Simulation summary

[vdW-DF-cx] rhombohedral K5F4Cl (space group R-3m), Ca_K (site 2 of 3), substituted fraction x = 1/15: computed widest gap near the Fermi level = 4.863 eV, computed gap between filled and empty levels = 0.000 eV